Computed values

| compound | symmetry | case | functional | nearest-neighbor Sc-C distance (charge state +1) [Å] | distance of the Sc atom from the lattice site, charge +1 [Å] |
|---|---|---|---|---|---|
| 3C-silicon carbide | F-43m | scandium-on-carbon substitution | DD-RSH-CAM | 2.13 | 1.35 |